Q: What does HSE06 on r2SCAN geometries give for heavily doped InGaZnO₄ (R3m) in which 3.1×10²¹ boron atoms per cm³ replace 25% of the indium atoms (Ga and Zn on separate crystal planes, periodically arranged neutral dopants, cell fixed to the undoped r2SCAN one, site point group m, spin-orbit interaction omitted) (remark: not checked against measurements; the host is distorted throughout the cell)?
A: The number of free charge carriers in the host bands per impurity atom is 0.00.

Task: estimate the r2SCAN+rVV10//rev-vdW-DF2 result for the reaction between adsorbed Pt(CH₂CHCH₂) and adsorbed H giving adsorbed Pt and adsorbed CH₃CHCH₂ on Si-terminated PtSi(011) (indexed with b < a < c) (remark: the same calculation in rev-vdW-DF2 missed its lab check; the saddle is mainly another motion than the bond's breaking).
Answer: ΔE‡ from the separately adsorbed reactants 1.71 eV

Q: What does DFT-r2SCAN give for Hf at the C position in 4H-CSi (polytype 4H, h site, charge q = +2, relaxed off-site into a configuration resembling Hf_i–V_C)?
A: The hafnium–carbon separation (2 closest C atoms neighbouring Hf or its initial position) is 2.19 Å, the Hf–C stretching force constant for the 2 nearest C atoms among the neighbors of Hf and of its initial site is 10.3 eV/Å², the shortest Hf–Si distance among the neighbors of Hf and of its initial site is 2.30 Å, the Hf–Si stretching force constant for the nearest Si among the neighbors of Hf and of its initial site is 19.3 eV/Å², the Hf–Si distance for the 2nd to 3rd nearest Si atoms among the neighbors of Hf and of its initial site is 2.40 Å and the Hf–Si bond-stretching force constant k (2nd–3rd closest Si among the neighbours of Hf and of its original site) is 15.0 eV/Å².

Q: What does DFT-r2SCAN give for a Ga atom (neighbours O at 1.84, 1.85, 1.99 and 2.10 Å; nearest metal In at 2.98 Å; 2.04 Å from the defect) with the most spin in its sphere at an O vacancy (charge +1; the missing O was bonded to 2 In and 1 Ga; nearest metals Ga at 2.0 Å, In at 2.3 Å, In at 2.6 Å, Zn at 2.8 Å and In at 3.1 Å) in amorphous InGaZnO₄ generated with a cooling rate of 270 K/ps (remark: not checked against measurements; a learned potential made the glass; this method's Ga and In couplings were 30 to 70% too small in two measured radicals; the isotropic part lacks core polarization; this form is never the stable one in HSE06)?
A: The a_iso for ⁶⁹Ga is 909 MHz, the principal ⁶⁹Ga hyperfine coupling constant of smallest magnitude is 880 MHz, the principal value of A(⁶⁹Ga) with the second-largest magnitude is 882 MHz and the largest-magnitude principal component of the gallium-69 hyperfine interaction is 966 MHz.